Relaxed structures from a DFT study of these cases:
- a 2-atom Mg cluster on α-cristobalite SiO2(101) with 2.4 OSiMe3 and 2.4 OH per nm²
- a single Mg adatom on α-cristobalite SiO2(101) with 2.4 OSiMe3 and 2.4 OH per nm²
- a 3-atom Mg cluster on α-cristobalite SiO2(101) with 2.4 OSiMe3 and 2.4 OH per nm²
- a 4-atom Mg cluster on α-cristobalite SiO2(101) with 2.4 OSiMe3 and 2.4 OH per nm²
- a 5-atom Mg cluster on α-cristobalite SiO2(101) with 2.4 OSiMe3 and 2.4 OH per nm²
- a 6-atom Mg cluster on α-cristobalite SiO2(101) with 2.4 OSiMe3 and 2.4 OH per nm²

They can include metastable forms and reference structures, such as a clean host or a free molecule. Learned potentials proposed many of the starting structures, and made any amorphous part.

A slab (C12H48Mg4O64Si36), relaxed in r2SCAN+rVV10 with the first 40 atoms held:
164
Lattice="12.8567 0 0 -2.0524 12.6918 0 0 0 30.6" pbc="T T F"
H 7.08 2.814 2
H 3.353 5.987 2
H -0.375 9.16 2
H 8.755 12.333 2
H 1.73 0.184 2.474
H 10.859 3.357 2.474
H 7.132 6.53 2.474
H 3.405 9.703 2.474
O 5.86 1.102 3.332
O 2.133 4.275 3.332
O 11.262 7.448 3.332
O 7.535 10.621 3.332
Si 6.589 2.542 3.355
Si 2.862 5.715 3.355
Si -0.866 8.888 3.355
Si 8.264 12.061 3.355
Si 2.254 0.294 3.843
O 9.266 0.518 3.774
Si 11.383 3.467 3.843
O 5.539 3.691 3.774
Si 7.656 6.64 3.843
O 1.812 6.864 3.774
Si 3.929 9.813 3.843
O 10.942 10.037 3.774
O 0 2.816 3.898
O 9.129 5.989 3.898
O 5.402 9.162 3.898
O 1.675 12.335 3.898
Si 5.232 0.017 4.345
O 2.383 1.84 4.29
Si 1.505 3.19 4.345
O 11.512 5.013 4.29
Si 10.634 6.363 4.345
O 7.785 8.186 4.29
Si 6.907 9.536 4.345
O 4.058 11.358 4.29
O 7.806 2.577 4.414
O 4.078 5.75 4.414
O 0.351 8.923 4.414
O 9.48 12.096 4.414
Si 9.103 1.722 4.837
Si 5.376 4.892 4.848
Si 1.648 8.07 4.838
O 10.41 2.671 4.866
O 6.681 5.845 4.866
O 2.958 9.015 4.865
Si 10.778 11.235 4.854
O -0.774 12.19 4.865
O 5.285 0.633 5.837
O 10.678 7.001 5.826
O 6.943 10.147 5.848
O 1.514 3.801 5.853
O 8.881 1.125 6.314
O 5.177 4.297 6.335
O 1.423 7.487 6.321
O 10.587 10.641 6.344
O 9.61 5.067 7.221
O 2.123 11.403 7.232
Si 4.841 0.183 7.321
O 0.481 1.887 7.304
Si 10.249 6.55 7.313
O 5.881 8.222 7.262
Si 6.513 9.707 7.342
Si 1.119 3.37 7.362
O 11.089 0.577 7.667
O 7.371 3.771 7.73
O 3.632 6.935 7.655
Si 9.592 1.163 7.759
Si 5.859 4.324 7.8
Si 2.137 7.525 7.765
O -0.109 10.099 7.79
Si -1.618 10.671 7.827
O 3.732 1.212 7.882
O 9.137 7.567 7.888
O 5.401 10.721 7.933
O 0.02 4.374 8.004
O 6.107 0.225 8.319
Si 12.547 0.882 8.299
O 9.677 2.673 8.341
O 2.414 3.426 8.325
Si 8.869 4.07 8.262
O 11.534 6.601 8.283
Si 5.097 7.226 8.269
Si 1.393 10.422 8.3
O 5.903 5.832 8.395
O 2.21 9.026 8.372
O 7.77 9.752 8.351
O -1.553 12.181 8.407
O 8.719 0.243 8.745
Si 3.639 2.507 8.846
O 5 3.379 8.782
O 1.283 6.59 8.752
O 10.348 9.748 8.806
Si -0.086 5.741 8.867
Si 9.006 8.85 8.872
Si 5.315 12.054 8.851
O 12.455 1.483 9.803
O 8.9 4.682 9.763
O 5.019 7.836 9.771
O 1.439 11.061 9.79
H 12.065 2.355 9.921
H 8.484 5.535 9.918
H 4.65 8.718 9.884
H 1.088 11.948 9.921
O 3.397 1.988 10.348
O -0.311 5.446 10.433
O 8.754 8.314 10.359
H 0.023 8.545 10.359
O 5.139 11.658 10.397
H 7.649 2.094 10.703
H 11.212 8.268 10.857
H 5.954 1.685 10.976
H 3.972 4.937 11.195
C -0.609 8.207 11.185
H 9.864 0.252 11.348
H 2.328 6.871 11.328
C 6.954 1.631 11.409
H 0.978 3.679 11.368
H 6.447 9.863 11.354
H 7.006 6.004 11.588
Si -0.096 6.501 11.714
H 5.307 3.927 11.754
Si 5.411 12.568 11.775
Si 3.196 2.66 11.861
C 4.263 4.188 11.937
Si 8.174 8.157 11.903
H 5.726 8.417 12.048
H -0.47 8.921 12.001
H 0.828 2.061 12.057
C 1.389 2.997 12.113
H 8.675 5.689 12.1
C 6.58 9.092 12.113
C 7.823 6.357 12.227
C 1.703 6.605 12.184
C 7.226 12.586 12.199
H 6.967 2.24 12.318
H 7.618 11.613 12.495
H 2.086 5.679 12.614
H 9.722 9.853 12.821
H 3.336 11.702 12.781
H 4.202 4.663 12.923
H 10.7 5.795 12.898
H 1.818 7.397 12.934
H 3.258 0.448 12.964
H 9.452 0.587 13.028
C 3.729 1.419 13.136
H 1.219 3.431 13.104
C 11.766 5.816 13.127
H 10.337 8.233 13.149
C 9.432 8.836 13.095
H 6.562 9.575 13.092
C 4.376 11.777 13.102
H 4.808 1.275 13.158
H 12.077 4.792 13.346
H 7.476 6.251 13.261
H 4.726 10.766 13.316
H -0.952 6.409 14.035
H 4.402 12.346 14.035
H 3.42 1.762 14.128
H 8.995 8.873 14.097
Mg 4.48 7.168 14.84
Mg 2.464 5.097 15.813
Mg 5.709 4.332 16.048
Mg 1.683 8.298 16.178

A slab (C12H48Mg4O64Si36), relaxed in r2SCAN+rVV10 with the first 40 atoms held:
164
Lattice="12.8567 0 0 -2.0524 12.6918 0 0 0 30.6" pbc="T T F"
H 7.08 2.814 2
H 3.353 5.987 2
H -0.375 9.16 2
H 8.755 12.333 2
H 1.73 0.184 2.474
H 10.859 3.357 2.474
H 7.132 6.53 2.474
H 3.405 9.703 2.474
O 5.86 1.102 3.332
O 2.133 4.275 3.332
O 11.262 7.448 3.332
O 7.535 10.621 3.332
Si 6.589 2.542 3.355
Si 2.862 5.715 3.355
Si -0.866 8.888 3.355
Si 8.264 12.061 3.355
Si 2.254 0.294 3.843
O 9.266 0.518 3.774
Si 11.383 3.467 3.843
O 5.539 3.691 3.774
Si 7.656 6.64 3.843
O 1.812 6.864 3.774
Si 3.929 9.813 3.843
O 10.942 10.037 3.774
O 0 2.816 3.898
O 9.129 5.989 3.898
O 5.402 9.162 3.898
O 1.675 12.335 3.898
Si 5.232 0.017 4.345
O 2.383 1.84 4.29
Si 1.505 3.19 4.345
O 11.512 5.013 4.29
Si 10.634 6.363 4.345
O 7.785 8.186 4.29
Si 6.907 9.536 4.345
O 4.058 11.358 4.29
O 7.806 2.577 4.414
O 4.078 5.75 4.414
O 0.351 8.923 4.414
O 9.48 12.096 4.414
Si 9.104 1.723 4.834
Si 5.377 4.892 4.846
Si 1.648 8.068 4.841
O 10.411 2.671 4.866
O 6.681 5.845 4.866
O 2.957 9.015 4.865
Si 10.778 11.235 4.856
O -0.774 12.19 4.865
O 5.275 0.632 5.837
O 1.525 3.801 5.85
O 10.677 7.004 5.827
O 6.928 10.156 5.844
O 8.883 1.121 6.308
O 5.186 4.295 6.333
O 1.429 7.484 6.326
O 10.591 10.639 6.347
O 9.629 5.064 7.214
Si 4.848 0.186 7.327
O 0.514 1.881 7.312
Si 10.261 6.55 7.318
O 5.881 8.226 7.26
Si 6.511 9.712 7.341
O 2.135 11.404 7.257
Si 1.138 3.37 7.36
O 11.113 0.581 7.63
Si 9.615 1.16 7.742
O 7.391 3.776 7.722
O 3.638 6.932 7.658
Si 5.877 4.325 7.793
Si 2.141 7.52 7.772
O -0.101 10.098 7.787
Si -1.613 10.662 7.83
O 3.743 1.213 7.899
O 9.146 7.557 7.906
O 0.034 4.374 7.986
O 5.407 10.72 7.959
O 6.133 0.243 8.299
Si 12.56 0.879 8.292
O 9.699 2.669 8.324
O 2.437 3.438 8.317
Si 8.89 4.065 8.254
O 11.55 6.598 8.282
Si 5.105 7.224 8.267
O 7.787 9.76 8.323
Si 1.397 10.416 8.312
O 5.92 5.834 8.385
O 2.217 9.023 8.374
O -1.55 12.174 8.412
O 8.752 0.235 8.731
Si 3.656 2.518 8.85
O 5.023 3.379 8.777
O 1.292 6.588 8.767
O 10.355 9.737 8.81
Si 5.333 12.073 8.848
Si -0.074 5.731 8.866
Si 9.004 8.851 8.873
O 12.439 1.476 9.795
O 8.93 4.67 9.757
O 5.039 7.829 9.772
O 1.431 11.037 9.811
H 12.062 2.355 9.906
H 8.434 5.474 9.938
H 4.64 8.697 9.892
H 1.054 11.911 9.955
O 3.413 2.022 10.359
O -0.307 5.384 10.418
O 8.707 8.35 10.364
O 5.152 11.731 10.407
H -0.023 8.478 10.531
H 7.752 2.173 10.611
H 11.125 8.161 10.841
H 6.051 1.811 10.916
H 3.768 5.049 11.044
H 6.772 6.061 11.237
H 9.937 0.314 11.286
C 7.055 1.745 11.338
C -0.733 8.092 11.269
H 6.362 9.892 11.294
H 0.9 3.584 11.425
H 5.193 4.15 11.57
H 2.179 6.828 11.708
Si 5.479 12.681 11.744
Si 3.206 2.75 11.846
C 4.146 4.358 11.803
Si -0.254 6.368 11.769
Si 8.015 8.108 11.85
H 0.91 1.929 12.031
H 8.312 5.605 12.01
C 7.496 6.328 12.014
C 1.379 2.911 12.137
H 5.606 8.549 12.146
H -0.692 8.766 12.131
C 6.504 9.167 12.094
C 7.301 12.658 12.142
H 7.094 2.381 12.227
H 7.671 11.673 12.425
C 1.471 6.467 12.458
H 10.44 5.51 12.613
H 4.113 4.875 12.765
H 1.837 5.519 12.847
H 3.403 11.894 12.782
H 3.516 0.617 13.046
H 9.553 0.649 12.973
C 11.461 5.562 12.995
H 6.972 6.216 12.968
H 9.612 9.596 12.997
H 6.591 9.718 13.033
H 4.989 1.589 13.139
H 1.174 3.276 13.147
C 9.261 8.571 13.15
C 4.445 11.951 13.108
C 3.902 1.634 13.154
H 11.793 4.538 13.187
H 10.137 7.924 13.166
H 1.471 7.186 13.285
H 4.776 10.938 13.342
H 11.444 6.094 13.95
H 4.478 12.542 14.026
H 3.593 1.984 14.143
H 8.793 8.531 14.137
Mg 1.191 10.301 14.543
Mg -1.398 11.9 14.536
Mg -1.127 9.463 16.347
Mg 0.457 11.994 16.957

A slab (C12H48Mg4O64Si36), relaxed in r2SCAN+rVV10 with the first 40 atoms held:
164
Lattice="12.8567 0 0 -2.0524 12.6918 0 0 0 30.6" pbc="T T F"
H 7.08 2.814 2
H 3.353 5.987 2
H -0.375 9.16 2
H 8.755 12.333 2
H 1.73 0.184 2.474
H 10.859 3.357 2.474
H 7.132 6.53 2.474
H 3.405 9.703 2.474
O 5.86 1.102 3.332
O 2.133 4.275 3.332
O 11.262 7.448 3.332
O 7.535 10.621 3.332
Si 6.589 2.542 3.355
Si 2.862 5.715 3.355
Si -0.866 8.888 3.355
Si 8.264 12.061 3.355
Si 2.254 0.294 3.843
O 9.266 0.518 3.774
Si 11.383 3.467 3.843
O 5.539 3.691 3.774
Si 7.656 6.64 3.843
O 1.812 6.864 3.774
Si 3.929 9.813 3.843
O 10.942 10.037 3.774
O 0 2.816 3.898
O 9.129 5.989 3.898
O 5.402 9.162 3.898
O 1.675 12.335 3.898
Si 5.232 0.017 4.345
O 2.383 1.84 4.29
Si 1.505 3.19 4.345
O 11.512 5.013 4.29
Si 10.634 6.363 4.345
O 7.785 8.186 4.29
Si 6.907 9.536 4.345
O 4.058 11.358 4.29
O 7.806 2.577 4.414
O 4.078 5.75 4.414
O 0.351 8.923 4.414
O 9.48 12.096 4.414
Si 9.104 1.723 4.834
Si 5.377 4.892 4.846
Si 1.648 8.069 4.84
O 10.411 2.671 4.866
O 6.681 5.845 4.866
O 2.957 9.016 4.866
Si 10.778 11.235 4.856
O -0.774 12.19 4.865
O 5.277 0.632 5.838
O 1.522 3.801 5.85
O 10.678 7.004 5.827
O 6.931 10.156 5.844
O 8.884 1.122 6.309
O 5.183 4.294 6.333
O 1.429 7.485 6.325
O 10.592 10.64 6.347
O 9.627 5.065 7.214
Si 4.847 0.188 7.327
O 0.511 1.883 7.313
Si 10.259 6.551 7.317
O 5.88 8.228 7.26
Si 6.511 9.713 7.34
O 2.132 11.406 7.255
Si 1.136 3.372 7.361
O 11.111 0.583 7.636
Si 9.613 1.162 7.744
O 7.388 3.773 7.718
O 3.638 6.932 7.658
Si 5.876 4.325 7.793
Si 2.141 7.521 7.771
O -0.102 10.098 7.788
Si -1.614 10.664 7.831
O 3.742 1.217 7.895
O 9.145 7.56 7.903
O 0.032 4.375 7.99
O 5.405 10.723 7.952
O 6.129 0.242 8.303
Si 12.56 0.88 8.295
O 9.697 2.671 8.325
O 2.436 3.441 8.317
Si 8.887 4.066 8.253
O 11.548 6.599 8.282
Si 5.106 7.224 8.267
O 7.784 9.761 8.325
Si 1.396 10.417 8.311
O 5.921 5.835 8.382
O 2.217 9.024 8.372
O -1.551 12.175 8.412
O 8.748 0.238 8.733
Si 3.655 2.519 8.849
O 5.021 3.382 8.779
O 1.29 6.589 8.765
O 10.353 9.739 8.81
Si 5.331 12.072 8.848
Si -0.076 5.733 8.868
Si 9.003 8.852 8.873
O 12.442 1.479 9.798
O 8.922 4.672 9.755
O 5.039 7.827 9.772
O 1.432 11.039 9.81
H 12.071 2.36 9.91
H 8.436 5.483 9.932
H 4.642 8.695 9.896
H 1.055 11.913 9.952
O 3.41 2.021 10.357
O -0.307 5.395 10.422
O 8.707 8.345 10.361
O 5.154 11.719 10.405
H -0.002 8.495 10.503
H 7.766 2.167 10.647
H 11.151 8.184 10.844
H 6.064 1.795 10.929
H 3.831 5.024 11.097
H 9.943 0.299 11.291
H 6.816 6.04 11.318
C -0.7 8.116 11.256
H 6.353 9.87 11.316
C 7.064 1.727 11.36
H 0.92 3.604 11.431
H 5.23 4.089 11.628
H 2.218 6.829 11.632
Si 5.486 12.658 11.748
C 4.184 4.314 11.85
Si -0.216 6.394 11.762
Si 3.21 2.726 11.855
Si 8.041 8.115 11.861
H 0.899 1.95 12.04
H 8.394 5.619 12.026
C 1.387 2.922 12.144
C 7.566 6.326 12.062
H 5.621 8.498 12.143
H -0.641 8.795 12.112
C 6.505 9.136 12.108
C 7.309 12.624 12.141
H 7.092 2.35 12.258
C 1.526 6.487 12.405
H 7.678 11.631 12.399
H 10.493 5.562 12.672
H 4.148 4.817 12.819
H 1.892 5.541 12.799
H 3.412 11.867 12.781
H 9.634 9.657 12.94
H 3.486 0.554 12.99
H 9.565 0.595 12.987
C 11.523 5.616 13.027
H 7.086 6.211 13.039
H 4.963 1.513 13.139
C 3.876 1.565 13.14
C 9.295 8.635 13.132
H 6.574 9.674 13.055
C 4.453 11.919 13.109
H 1.19 3.293 13.154
H 11.854 4.596 13.236
H 1.554 7.219 13.22
H 10.178 7.998 13.16
H 4.783 10.904 13.334
H 11.532 6.17 13.969
H 4.487 12.503 14.031
H 3.555 1.882 14.137
H 8.84 8.622 14.126
Mg 1.356 10.265 14.63
Mg -1.289 11.764 14.698
Mg -0.946 9.23 16.352
Mg 0.539 11.768 17.14

A slab (C12H48Mg4O64Si36), relaxed in PBEsol with the first 40 atoms held:
164
Lattice="12.8567 0 0 -2.0524 12.6918 0 0 0 30.6" pbc="T T F"
H 7.08 2.814 2
H 3.353 5.987 2
H -0.375 9.16 2
H 8.755 12.333 2
H 1.73 0.184 2.474
H 10.859 3.357 2.474
H 7.132 6.53 2.474
H 3.405 9.703 2.474
O 5.86 1.102 3.332
O 2.133 4.275 3.332
O 11.262 7.448 3.332
O 7.535 10.621 3.332
Si 6.589 2.542 3.355
Si 2.862 5.715 3.355
Si -0.866 8.888 3.355
Si 8.264 12.061 3.355
Si 2.254 0.294 3.843
O 9.266 0.518 3.774
Si 11.383 3.467 3.843
O 5.539 3.691 3.774
Si 7.656 6.64 3.843
O 1.812 6.864 3.774
Si 3.929 9.813 3.843
O 10.942 10.037 3.774
O 0 2.816 3.898
O 9.129 5.989 3.898
O 5.402 9.162 3.898
O 1.675 12.335 3.898
Si 5.232 0.017 4.345
O 2.383 1.84 4.29
Si 1.505 3.19 4.345
O 11.512 5.013 4.29
Si 10.634 6.363 4.345
O 7.785 8.186 4.29
Si 6.907 9.536 4.345
O 4.058 11.358 4.29
O 7.806 2.577 4.414
O 4.078 5.75 4.414
O 0.351 8.923 4.414
O 9.48 12.096 4.414
Si 1.65 8.069 4.848
Si 9.105 1.721 4.85
O 10.417 2.671 4.883
Si 5.378 4.89 4.861
O 6.688 5.845 4.882
O 2.964 9.015 4.882
Si 10.78 11.234 4.866
O -0.768 12.191 4.881
O 5.3 0.629 5.849
O 10.686 6.988 5.844
O 1.509 3.793 5.867
O 6.957 10.147 5.856
O 8.87 1.132 6.338
O 1.401 7.495 6.338
O 5.172 4.3 6.358
O 10.58 10.646 6.366
O 2.146 11.385 7.237
Si 4.867 0.168 7.342
O 0.501 1.869 7.34
O 9.65 5.038 7.259
Si 10.281 6.531 7.345
O 5.927 8.193 7.269
Si 1.136 3.359 7.39
Si 6.545 9.688 7.357
O 3.643 6.949 7.611
O 11.092 0.58 7.672
O 7.379 3.786 7.742
Si 9.588 1.159 7.79
Si 5.857 4.328 7.832
Si 2.144 7.53 7.775
O -0.099 10.103 7.792
O 3.751 1.192 7.917
O 9.155 7.534 7.939
Si -1.615 10.669 7.853
O 5.415 10.689 7.957
O 0.036 4.353 8.064
Si 12.542 0.88 8.34
O 2.446 3.424 8.342
Si 8.872 4.071 8.311
O 11.569 6.596 8.322
Si 5.092 7.234 8.282
Si 1.401 10.428 8.324
O 6.13 0.202 8.356
O 9.664 2.659 8.412
O 2.216 9.025 8.414
O 7.806 9.746 8.37
O 5.882 5.83 8.455
O -1.561 12.173 8.465
O 8.741 0.216 8.788
O 5.026 3.362 8.829
O 1.327 6.575 8.783
O 10.381 9.723 8.847
Si 3.658 2.491 8.888
Si -0.051 5.733 8.924
Si 9.029 8.829 8.917
Si 5.336 12.018 8.892
O 8.885 4.684 9.818
O 4.961 7.872 9.775
H 4.612 8.778 9.842
O 1.439 11.077 9.817
O 12.424 1.481 9.85
H 12.032 2.365 9.941
H 8.559 5.592 9.941
H 1.129 11.994 9.919
O 3.398 1.961 10.388
O 8.763 8.308 10.413
O 5.166 11.588 10.439
O -0.256 5.456 10.505
H 0.186 8.588 10.464
H 7.726 2.047 10.954
H 11.364 8.286 10.968
H 6.012 1.602 11.141
H 2.511 6.753 11.255
C -0.443 8.224 11.291
H 9.937 0.067 11.431
H 1.037 3.703 11.515
C 7.008 1.52 11.603
H 4.139 4.745 11.616
H 6.373 9.715 11.737
Si 0.081 6.508 11.784
H 5.853 8.028 11.909
Si 5.46 12.437 11.862
H 0.741 2.03 12.048
Si 3.166 2.471 11.969
H 7.473 5.83 12.018
Si 8.315 8.166 12.014
H 9.252 5.831 12.139
H -0.3 8.927 12.129
C 1.377 2.916 12.205
H 5.366 3.589 12.194
C 1.907 6.547 12.153
C 4.316 3.901 12.302
C 6.577 8.774 12.269
C 7.278 12.399 12.278
C 8.338 6.355 12.458
H 6.987 2.053 12.568
H 2.258 5.609 12.611
H 7.633 11.397 12.562
H 9.661 10.159 12.663
H 2.988 0.134 12.792
H 3.399 11.468 12.844
H 2.094 7.359 12.88
H 9.519 0.382 13.13
H 4.629 0.778 13.074
C 3.56 1.032 13.08
H 10.486 8.657 13.147
C 9.503 9.145 13.068
H 1.223 3.275 13.239
H 10.943 5.948 13.207
C 4.445 11.58 13.168
H 4.175 4.271 13.335
C -0.819 5.863 13.283
H 6.408 8.942 13.348
H 4.843 10.572 13.361
H -0.574 4.802 13.451
H 8.258 6.251 13.553
H 3.28 1.285 14.116
H 9.093 9.246 14.087
H 4.457 12.141 14.117
H -0.491 6.428 14.173
Mg 4.328 6.856 15.191
Mg 2.216 4.898 16.153
Mg 2.611 7.529 17.61
Mg 4.722 5.352 17.817

A slab (C12H48Mg4O64Si36), relaxed in rev-vdW-DF2 with the first 40 atoms held:
164
Lattice="12.8567 0 0 -2.0524 12.6918 0 0 0 30.6" pbc="T T F"
H 7.08 2.814 2
H 3.353 5.987 2
H -0.375 9.16 2
H 8.755 12.333 2
H 1.73 0.184 2.474
H 10.859 3.357 2.474
H 7.132 6.53 2.474
H 3.405 9.703 2.474
O 5.86 1.102 3.332
O 2.133 4.275 3.332
O 11.262 7.448 3.332
O 7.535 10.621 3.332
Si 6.589 2.542 3.355
Si 2.862 5.715 3.355
Si -0.866 8.888 3.355
Si 8.264 12.061 3.355
Si 2.254 0.294 3.843
O 9.266 0.518 3.774
Si 11.383 3.467 3.843
O 5.539 3.691 3.774
Si 7.656 6.64 3.843
O 1.812 6.864 3.774
Si 3.929 9.813 3.843
O 10.942 10.037 3.774
O 0 2.816 3.898
O 9.129 5.989 3.898
O 5.402 9.162 3.898
O 1.675 12.335 3.898
Si 5.232 0.017 4.345
O 2.383 1.84 4.29
Si 1.505 3.19 4.345
O 11.512 5.013 4.29
Si 10.634 6.363 4.345
O 7.785 8.186 4.29
Si 6.907 9.536 4.345
O 4.058 11.358 4.29
O 7.806 2.577 4.414
O 4.078 5.75 4.414
O 0.351 8.923 4.414
O 9.48 12.096 4.414
Si 9.104 1.718 4.854
O 10.418 2.671 4.893
Si 5.377 4.887 4.867
O 6.689 5.845 4.893
Si 1.648 8.066 4.855
O 2.966 9.015 4.892
Si 10.779 11.231 4.874
O -0.766 12.192 4.892
O 5.293 0.638 5.848
O 10.684 7.007 5.838
O 1.507 3.807 5.866
O 6.946 10.154 5.86
O 8.864 1.11 6.336
O 1.398 7.475 6.342
O 5.169 4.281 6.36
O 10.582 10.626 6.372
O 9.598 5.069 7.241
O 2.101 11.406 7.249
Si 4.823 0.196 7.337
O 0.463 1.889 7.333
Si 10.235 6.565 7.333
O 5.862 8.222 7.275
Si 1.097 3.385 7.386
Si 6.492 9.719 7.361
O 11.084 0.53 7.683
O 3.624 6.886 7.65
Si 9.589 1.148 7.786
O 7.373 3.732 7.763
Si 5.859 4.312 7.835
Si 2.134 7.511 7.787
O -0.111 10.056 7.839
O 3.696 1.235 7.871
O 9.101 7.587 7.889
Si -1.621 10.656 7.868
O 5.361 10.739 7.936
O -0.019 4.39 8.026
Si 12.538 0.87 8.338
Si 8.876 4.06 8.299
O 11.508 6.633 8.337
Si 5.084 7.214 8.291
Si 1.399 10.414 8.339
O 6.075 0.251 8.371
O 9.711 2.667 8.368
O 2.39 3.458 8.371
O 5.927 5.831 8.428
O 2.247 9.022 8.395
O 7.736 9.776 8.404
O -1.528 12.178 8.447
O 8.705 0.25 8.797
O 4.989 3.381 8.837
O 1.275 6.599 8.806
Si 3.614 2.51 8.878
Si -0.11 5.754 8.918
Si 8.974 8.85 8.915
O 10.327 9.752 8.866
Si 5.289 12.059 8.892
O 8.909 4.665 9.814
O 4.965 7.827 9.8
O 1.459 11.047 9.845
O 12.418 1.465 9.854
H 4.547 8.7 9.899
H 11.982 2.327 9.965
H 8.511 5.538 9.968
H 1.113 11.946 9.982
O 3.367 1.95 10.377
O 8.716 8.275 10.398
H 0.064 8.579 10.449
O 5.121 11.644 10.445
O -0.326 5.453 10.496
H 7.759 2.121 10.849
H 11.232 8.295 10.916
H 6.036 1.717 11.024
H 3.97 4.901 11.289
C -0.587 8.232 11.265
H 9.92 0.122 11.369
H 0.948 3.665 11.427
H 2.37 6.804 11.378
C 7.02 1.635 11.506
H 6.35 9.789 11.479
H 5.305 3.862 11.836
H 7.095 5.91 11.761
Si -0.079 6.514 11.791
Si 5.44 12.545 11.838
Si 3.165 2.608 11.913
C 4.254 4.13 12.021
Si 8.166 8.139 11.973
H 0.777 2.029 12.103
H 5.695 8.248 12.063
H -0.461 8.944 12.096
C 1.353 2.964 12.169
H 8.816 5.697 12.188
C 6.511 8.972 12.193
C 7.27 12.504 12.241
C 1.732 6.608 12.254
H 6.996 2.209 12.447
C 7.929 6.322 12.354
H 7.622 11.516 12.566
H 2.093 5.7 12.754
H 9.671 9.952 12.776
H 3.359 11.648 12.843
H 3.203 0.351 12.95
H 4.193 4.585 13.025
H 10.717 5.817 13.025
H 1.863 7.452 12.954
H 9.533 0.526 13.054
C 9.408 8.94 13.123
H 4.765 1.174 13.195
C 3.679 1.321 13.163
H 1.192 3.392 13.173
C 11.796 5.831 13.226
H 10.336 8.365 13.221
H 6.447 9.384 13.211
C 4.403 11.751 13.174
H -0.75 4.799 13.447
H 7.643 6.217 13.415
H 4.777 10.745 13.407
H -0.89 6.436 14.133
H 8.962 9.033 14.126
H 4.414 12.34 14.104
H 3.353 1.635 14.168
Mg 4.372 7.092 15.083
Mg 2.611 4.636 15.99
Mg 6.016 4.267 16.109
Mg 1.472 7.749 16.726
